| formula | system | theory | remark | result |
|---|---|---|---|---|
| Ir(111)-(2×2) with 0.25 ML of O in fcc sites | Cl atom (in Cl5W; bonded to W, and to Ir of the surface; one of 2 alike) of reacted WCl6 (split into Cl5W (on Ir and O) and Cl (on Ir)), adsorbate coverage of 0.98 per nm² | PBEsol ΔSCF on r2SCAN+rVV10 geometries | its lab check passed, but had no case like this; other products may be lower | Cl 2p3/2 XPS peak position on a Fermi-referenced binding-energy scale calibrated with one measured line 198.31 eV |
| α-cristobalite SiO2(101) with 4.9 single silanols per nm² | Cl atom (bonded to Si; accepting an H bond from O; one of 2 alike) of intact adsorbed SiCl2, coverage 0.61 per nm² | r2SCAN ΔSCF on r2SCAN+rVV10 geometries | its lab check passed, but had no case like this; at best metastable, as a reacted form is lower | Cl 2p3/2 core-level binding energy (CLBE, from the surface's pre-adsorption vacuum level, aligned to one measured peak) 204.71 eV |
| Ru(0001)-(2×2) with 0.25 ML of O in hcp sites | Cl atom (bonded to Ru of the surface; one of 3 alike) of reacted InCl3 (split into In (on Ru) and 3 × Cl (on Ru)), adsorbate coverage of 0.99 per nm² | RPBE ΔSCF on r2SCAN+rVV10 geometries | its lab check passed, but had no case like this; other products may be lower | Cl 2p3/2 XPS peak position on a Fermi-referenced binding-energy scale calibrated with one measured line 197.37 eV |
| hydroxylated (-111) face of monoclinic-phase HfO2 bearing 2.3 terminal and 2.3 bridging OH groups per square nanometer | Cl atom (in Cl5Si2; bonded to Si; one of 3 alike) of the adsorbed product of the step O-H* + Si2Cl6 → O-Si(SiCl3)Cl2* + HCl (SiCl3 = trichlorosilyl), adsorbate coverage of 0.76 per nm² | PBEsol ΔSCF on r2SCAN+rVV10 geometries | its lab check passed, but had no case like this; the product may have lower forms | Cl 2p3/2 core-level binding energy (CLBE, from the surface's pre-adsorption vacuum level, aligned to one measured peak) 204.31 eV |
| bare Si(100), with buckled dimers (p(2×2)) | Cl atom (bonded to Si of the surface) of the adsorbed product of the step SiMe3Cl → SiMe3* + Cl*, coverage 0.85 per nm² | r2SCAN ΔSCF on r2SCAN+rVV10 geometries | its lab check passed, but had no case like this; the product may have lower forms | Cl 2p3/2 core-level binding energy (CLBE, from the surface's pre-adsorption vacuum level, aligned to one measured peak) 204.06 eV |
| bare Mo(110) | Cl atom (bonded to Mo, and to 3 Mo of the surface; one of 2 alike) of intact adsorbed MoCl5, coverage 0.89 per nm² | r2SCAN ΔSCF on r2SCAN+rVV10 geometries | its lab check passed, but had no case like this; may be in another magnetic state; at best metastable, as a reacted form is lower | Cl 2p3/2 XPS peak position on a Fermi-referenced binding-energy scale calibrated with one measured line 199.44 eV |
| bare α-Al2O3(0001) | Cl atom (bonded to Ti) of intact adsorbed TiCl4, coverage 0.73 per nm² | HSE06 ΔSCF on r2SCAN+rVV10 geometries | its lab check passed, but had no case like this; partly dissociated, with a bond stretched by over 18% | Cl 2p3/2 core-level binding energy (CLBE, from the surface's pre-adsorption vacuum level, aligned to one measured peak) 203.42 eV |
| uncovered (0001) face of cobalt | Cl atom (bonded to 3 Co of the surface) of the adsorbed product of the step MoOCl4 → MoOCl3* + Cl*, adsorbate coverage of 1.19 per nm² | r2SCAN ΔSCF on r2SCAN+rVV10 geometries | its lab check passed, but had no case like this; the product may have lower forms | Cl 2p3/2 XPS peak position on a Fermi-referenced binding-energy scale calibrated with one measured line 198.59 eV |
| bare a-InGaZnO4 surface | Cl atom (bonded to Ga of the surface) of reacted SiCl4 (split into Cl3Si (on O and Zn) and Cl (on Ga)), adsorbate coverage of 0.86 per nm² | r2SCAN ΔSCF on r2SCAN+rVV10 geometries | its lab check passed, but had no case like this; one small patch, and a learned potential made the glass; other products may be lower | Cl 2p3/2 core-level binding energy (CLBE, from the surface's pre-adsorption vacuum level, aligned to one measured peak) 204.65 eV |